Task: estimate the PBEsol+D3(BJ) result for Zn₄Cd₂S₃Te₂Se in Cm, No. 8 (remark: doubtful: it includes the strain energy of another functional's geometry).
Answer: mixing enthalpy with respect to Cm Cd₂Zn₄S₃Te₃ and Cm Cd₂Zn₄S₃Se₃ 23.04 meV/atom